According to r2SCAN meta-GGA, VMo2Cr (Fm-3m, #225) has a heat of formation of 0.01 eV per atom. At the r2SCAN meta-GGA level, Yb3Ni7B2 (P63/mmc, #194) shows a heat of formation of -0.44 eV per atom. According to r2SCAN meta-GGA, Ti8Co2PdSb4 (I-42m, #121) has a heat of formation of -0.53 eV per atom. According to r²SCAN+rVV10, Cs2MgHgI6 (P1) has a heat of formation of -1.18 eV per atom. According to r2SCAN meta-GGA, La2Cu3 (Cmce, #64) has a heat of formation of -0.13 eV per atom. At the r2SCAN meta-GGA level, ordered SrCu3Ga0.5Al0.5 (R-3m, #166) shows a heat of formation of -0.13 eV per atom. According to r2SCAN meta-GGA, Hf3TiIr12 (P4/mmm) has a heat of formation of -0.83 eV per atom. According to r2SCAN meta-GGA, Na2CuSbS3 (P21/c, #14) has a heat of formation of -0.82 eV per atom. At the r2SCAN meta-GGA level, Y2Zn5Al3 (P-4m2) shows a heat of formation of -0.38 eV per atom. According to r²SCAN+U, Mg30MnFeO32 (Pmmm, #47) has a heat of formation of -2.96 eV per atom. According to r²SCAN+rVV10, Ca8AsP3Br4 (R-3m) has a heat of formation of -1.80 eV per atom. At the r²SCAN+rVV10 level, ordered Cs0.5Li0.5DyS2 (Cmcm, #63) shows a heat of formation of -2.15 eV per atom. According to r2SCAN meta-GGA, CaLaIrGe2 (C2/m, #12) has a heat of formation of -0.84 eV per atom. At the r2SCAN meta-GGA level, Ca2LaIr2 (Immm) shows a heat of formation of -0.48 eV per atom. At the r2SCAN meta-GGA level, Cu2CmO4 (I41/a, #88) shows a heat of formation of -1.79 eV per atom. At the r²SCAN+U level, Li7UO6 (R3) shows a heat of formation of -2.47 eV per atom.